{"compound": "H interstitial at the interface of coherently strained Si0.5Ge0.5 on Si(001)", "system": "4.1 Å into the Si from interface 1, bonded to 2 Si at charge +1, bonded to 1 Si at charge -1", "method": "hybrid DFT (HSE06)", "remark": "one site in one model; a metastable level; this method missed its lab check; includes rebonding", "vertical transition level relative to the valence band maximum of Si0.5Ge0.5, q = -1 → 0 [eV]": -0.18, "Franck-Condon shift in the final state of the -1 → 0 charge transition [eV]": 0.31, "total mass-weighted displacement, 0/-1 [amu^½ Å]": 5.1}
{"compound": "a Ge dangling bond (backed by two Si and one Ge) near the interface of SiO2 on relaxed Si0.5Ge0.5(001)", "system": "0.5 Å into the Si0.5Ge0.5 from interface 2", "method": "hybrid DFT (HSE06)", "remark": "one site in one model; one charge is only metastable; this method failed its lab check on Si and SiC", "vertical transition level relative to the valence band maximum of Si0.5Ge0.5, q = +1 → 0 [eV]": 0.30, "Franck-Condon shift in the final state of the +1 → 0 charge transition [eV]": 0.78, "total mass-weighted displacement, +1/0 [amu^½ Å]": 4.8}
{"compound": "Si dangling bond (Si₂Ge back-bonds) near the interface of HfO2/SiO2 with Si0.5Ge0.5(001) strained to the Si lattice", "system": "0.6 Å into the Si0.5Ge0.5 from interface 1, the upper (001) face of Si0.5Ge0.5 against SiO2", "method": "hybrid DFT (HSE06)", "remark": "one site in one model; this method failed its lab check on Si and SiC", "vertical transition level relative to the valence band maximum of Si0.5Ge0.5, q = 0 → -1 [eV]": 0.67, "Franck-Condon shift in the final state of the 0 → -1 charge transition [eV]": 0.37, "total mass-weighted displacement, 0/-1 [amu^½ Å]": 3.3}